With HSE06 on r²SCAN geometries, we obtain for an O atom (bonded to 2 Ga and 1 Zn; 3.30 Å from the defect) at interstitial H (charge -1; as a hydroxyl; nearest metals Ga at 2.6 Å, Ga at 2.7 Å, Zn at 2.8 Å, In at 2.9 Å and In at 3.0 Å) in low-density amorphous structure of InGaZnO$_4$ at 5.53 grams per cubic centimetre (remark: such values missed their lab check; a learned potential made the glass; metals trap two of the electrons, and in HSE06 such forms are almost never as stable as charge +1; includes a lasting rearrangement of the glass) an oxygen-17 quadrupolar coupling C_Q of 5.49 MHz.

Calculations on an O atom (bonded to 4 Zn at 1.94 to 2.02 Å) in In-Zn-O in the amorphous phase (In:Zn at. ratio 1:2) (melt-quench model no. 2, without defects) with LAK on r²SCAN geometries (remark: such values missed their lab check; a learned potential made the glass) yield an oxygen-17 quadrupolar coupling C_Q of 2.76 MHz.

Calculations on an O atom (bonded to 2 In and 1 Ga; 3.52 Å from the defect) at an O vacancy (charge 0; the missing O was bonded to 2 In and 1 Ga; nearest metals Ga at 1.6 Å, In at 1.9 Å, In at 2.4 Å, Ga at 3.0 Å and Ga at 3.4 Å) in In-Ga-O in the amorphous phase (In:Ga at. ratio 1:2) with r²SCAN (remark: such values missed their lab check; a learned potential made the glass) yield an oxygen-17 quadrupolar coupling C_Q of 4.90 MHz and an EFG asymmetry parameter η of 0.70.

With r²SCAN with semicore states, we obtain for an O atom (bonded to 1 In, 1 Ga and 1 Zn at 1.81 to 2.12 Å) in amorphous 1:1:2 indium-gallium-zinc oxide (melt-quench model no. 4, without defects) (remark: such values missed their lab check; a learned potential made the glass) an oxygen-17 quadrupolar coupling C_Q of 3.69 MHz.

Calculations on an O atom (bonded to 2 In and 1 Zn at 1.93 to 2.14 Å) in In-Zn-O in the amorphous phase (In:Zn at. ratio 1:3) (melt-quench model no. 2, without defects) with HSE06 on r²SCAN geometries (remark: such values missed their lab check; a learned potential made the glass) yield an oxygen-17 quadrupolar coupling C_Q of 4.94 MHz.

With LAK on r²SCAN geometries, we obtain for an O atom (bonded to 1 Ga and 3 Zn; 2.72 Å from the defect) at an O vacancy holding one H (charge -1; as H on metal; the missing O was bonded to 1 In, 1 Ga and 2 Zn; nearest metals Zn at 1.6 Å, In at 1.6 Å, Zn at 2.1 Å, Zn at 2.4 Å and Ga at 2.9 Å) in amorphous 1:1:4 indium-gallium-zinc oxide (remark: such values missed their lab check; a learned potential made the glass; it may ionize in a larger cell; metals trap two of the electrons, and in HSE06 such forms are almost never as stable as charge +1) an oxygen-17 quadrupolar coupling C_Q of -2.55 MHz.

Calculations on an O atom (bonded to 3 In and 1 Zn; 3.46 Å from the defect) at interstitial H (charge -1; as a hydroxyl; nearest metals Zn at 2.6 Å, In at 2.7 Å, In at 2.8 Å, In at 3.0 Å and Ga at 3.2 Å) in amorphous In-Ga-Zn oxide (In:Ga:Zn = 2:2:1) with r²SCAN (remark: such values missed their lab check; a learned potential made the glass; metals trap two of the electrons, and in HSE06 such forms are almost never as stable as charge +1; includes a lasting rearrangement of the glass) yield an oxygen-17 quadrupolar coupling C_Q of -3.61 MHz and an EFG asymmetry parameter η of 0.14.

Calculations on an O atom (bonded to 2 In and 1 Zn; 2.84 Å from the defect) at interstitial H (charge +1; as a hydroxyl; nearest metals Ga at 2.4 Å, Zn at 2.7 Å, Zn at 2.8 Å, Zn at 2.9 Å and Ga at 3.0 Å) in amorphous In-Ga-Zn oxide (In:Ga:Zn = 3:1:1) with r²SCAN (remark: such values missed their lab check; a learned potential made the glass) yield an oxygen-17 quadrupolar coupling C_Q of 5.46 MHz and an EFG asymmetry parameter η of 0.29.

Calculations on an O atom (bonded to 3 In and 1 Ga; to 2 In, 1 Ga and 1 Zn without the defect; 3.64 Å from the defect) at an O vacancy (charge 0; the missing O was bonded to 2 In and 1 Ga; nearest metals In at 1.7 Å, In at 1.8 Å, Ga at 2.2 Å, In at 3.6 Å and Zn at 3.8 Å) in amorphous 10:1:1 indium-gallium-zinc oxide with LAK on r²SCAN geometries (remark: such values missed their lab check; a learned potential made the glass; it may ionize in a larger cell) yield an oxygen-17 quadrupolar coupling C_Q of 1.61 MHz.

Calculations on an O atom (bonded to 2 Ga and 1 Zn at 1.85 to 1.94 Å) (the higher in coupling of 2 such) in amorphous 1:3:2 indium-gallium-zinc oxide (melt-quench model no. 1, without defects) with LAK on r²SCAN geometries (remark: such values missed their lab check; a learned potential made the glass) yield an oxygen-17 quadrupolar coupling C_Q of 5.41 MHz.

With LAK on r²SCAN geometries, we obtain for an O atom (bonded to 4 In; 2.92 Å from the defect) at an O vacancy holding one H (charge -1; as H on metal; the missing O was bonded to 3 In and 1 Zn; nearest metals Ga at 1.7 Å, In at 1.7 Å, In at 2.5 Å, In at 2.9 Å and Zn at 3.2 Å) in amorphous 4:1:1 indium-gallium-zinc oxide (remark: such values missed their lab check; a learned potential made the glass; metals trap two of the electrons, and in HSE06 such forms are almost never as stable as charge +1) an oxygen-17 quadrupolar coupling C_Q of 1.69 MHz.

With r²SCAN, we obtain for an O atom (bonded to 2 Ga and 1 Zn; 3.54 Å from the defect) at interstitial H (charge -1; as a hydroxyl; nearest metals Zn at 2.3 Å, Zn at 2.4 Å, Ga at 2.6 Å, Ga at 2.6 Å and Ga at 2.9 Å) in Ga-Zn-O in the amorphous phase (Ga:Zn at. ratio 1:2) (remark: such values missed their lab check; a learned potential made the glass; metals trap two of the electrons, and in HSE06 such forms are almost never as stable as charge +1) an oxygen-17 quadrupolar coupling C_Q of 5.10 MHz and an EFG asymmetry parameter η of 0.60.

Calculations on an O atom (bonded to 2 In and 1 Ga; 3.82 Å from the defect) at interstitial H (charge -1; as a hydroxyl; nearest metals Zn at 2.3 Å, Zn at 2.5 Å, In at 2.6 Å, In at 2.6 Å and In at 2.9 Å) in amorphous 3:1:2 indium-gallium-zinc oxide with r²SCAN (remark: such values missed their lab check; a learned potential made the glass; it may ionize in a larger cell; metals trap two of the electrons, and in HSE06 such forms are almost never as stable as charge +1; the sign means little, as η is near 1) yield an oxygen-17 quadrupolar coupling C_Q of 5.21 MHz and an EFG asymmetry parameter η of 0.93.

Calculations on an O atom (bonded to 3 Ga; 3.75 Å from the defect) at interstitial H (charge -1; as H on metal; nearest metals Ga at 1.5 Å, Ga at 2.9 Å, Ga at 2.9 Å, Ga at 3.0 Å and Ga at 3.0 Å) in a-Ga$_2$O$_3$ with r²SCAN (remark: such values missed their lab check; a learned potential made the glass; usually not the lowest form at this charge; includes a lasting rearrangement of the glass) yield an oxygen-17 quadrupolar coupling C_Q of 5.80 MHz and an EFG asymmetry parameter η of 0.30.

Calculations on an O atom (bonded to 2 In and 2 Ga at 1.90 to 2.15 Å) in In-Ga-O in the amorphous phase (In:Ga at. ratio 1:1) (melt-quench model no. 2, without defects) with HSE06 on r²SCAN geometries (remark: such values missed their lab check; a learned potential made the glass) yield an oxygen-17 quadrupolar coupling C_Q of 1.75 MHz.

With HSE06 on r²SCAN geometries, we obtain for an O atom (bonded to 1 In and 2 Ga; 2.76 Å from the defect) at interstitial H (charge -1; as a hydroxyl; nearest metals Ga at 2.5 Å, Ga at 2.5 Å, In at 2.5 Å, In at 2.6 Å and In at 2.7 Å) in In-Ga-O in the amorphous phase (In:Ga at. ratio 3:1) (remark: such values missed their lab check; a learned potential made the glass; metals trap two of the electrons, and in HSE06 such forms are almost never as stable as charge +1) an oxygen-17 quadrupolar coupling C_Q of 5.94 MHz.

Calculations on an O atom (bonded to 3 In; 2.77 Å from the defect) at an O vacancy holding one H (charge +1; as H on metal; the missing O was bonded to 1 Ga and 2 Zn; nearest metals Ga at 1.9 Å, Zn at 2.0 Å, Zn at 2.3 Å, In at 3.0 Å and Ga at 3.4 Å) in amorphous 5:1:3 indium-gallium-zinc oxide with r²SCAN (remark: such values missed their lab check; a learned potential made the glass) yield an oxygen-17 quadrupolar coupling C_Q of 5.56 MHz and an EFG asymmetry parameter η of 0.59.

With LAK on r²SCAN geometries, we obtain for an O atom (bonded to 3 Zn; 3.59 Å from the defect) at interstitial H (charge -1; as H on metal; nearest metals Zn at 1.7 Å, Zn at 1.8 Å, Zn at 2.7 Å, Zn at 3.1 Å and Zn at 3.2 Å) in amorphous 5:1:6 indium-gallium-zinc oxide (remark: such values missed their lab check; a learned potential made the glass; usually not the lowest form at this charge) an oxygen-17 quadrupolar coupling C_Q of 4.04 MHz.

With r²SCAN, we obtain for an O atom (bonded to 2 Ga and 2 Zn; 2.68 Å from the defect) at an O vacancy (charge 0; the missing O was bonded to 3 Ga; nearest metals Ga at 1.5 Å, Ga at 1.7 Å, Ga at 2.7 Å, Zn at 3.1 Å and Zn at 3.2 Å) in amorphous Ga-Zn oxide (Ga:Zn = 1:1) (remark: such values missed their lab check; a learned potential made the glass) an oxygen-17 quadrupolar coupling C_Q of -1.77 MHz and an EFG asymmetry parameter η of 0.86.

Calculations on an O atom (bonded to 1 Ga and 3 Zn at 1.83 to 2.10 Å) in Ga-Zn-O in the amorphous phase (Ga:Zn at. ratio 1:5) (melt-quench model no. 2, without defects) with r²SCAN with semicore states (remark: such values missed their lab check; a learned potential made the glass) yield an oxygen-17 quadrupolar coupling C_Q of -2.48 MHz.

With r²SCAN with semicore states, we obtain for an O atom (bonded to 3 Ga at 1.88 to 1.95 Å) (the higher in coupling of 2 such) in In-Ga-O in the amorphous phase (In:Ga at. ratio 1:5) (melt-quench model no. 2, without defects) (remark: such values missed their lab check; a learned potential made the glass) an oxygen-17 quadrupolar coupling C_Q of 4.65 MHz.

With HSE06 on r²SCAN geometries, we obtain for an O atom (bonded to 2 Ga and 1 Zn; 3.32 Å from the defect) at an O vacancy (charge +2; the missing O was bonded to 1 Ga and 2 Zn; nearest metals Ga at 2.3 Å, Zn at 2.9 Å, Ga at 2.9 Å, Zn at 2.9 Å and Ga at 3.3 Å) in Ga-Zn-O in the amorphous phase (Ga:Zn at. ratio 5:1) (remark: such values missed their lab check; a learned potential made the glass) an oxygen-17 quadrupolar coupling C_Q of 5.73 MHz.

With LAK on r²SCAN geometries, we obtain for an O atom (bonded to 4 Zn at 1.94 to 2.15 Å) in In-Zn-O in the amorphous phase (In:Zn at. ratio 1:5) (melt-quench model no. 1, without defects) (remark: such values missed their lab check; a learned potential made the glass) an oxygen-17 quadrupolar coupling C_Q of 1.37 MHz.

With LAK on r²SCAN geometries, we obtain for an O atom (bonded to 3 In and 1 Zn at 2.01 to 2.23 Å) in In-Zn-O in the amorphous phase (In:Zn at. ratio 2:1) (melt-quench model no. 2, without defects) (remark: such values missed their lab check; a learned potential made the glass) an oxygen-17 quadrupolar coupling C_Q of -2.04 MHz.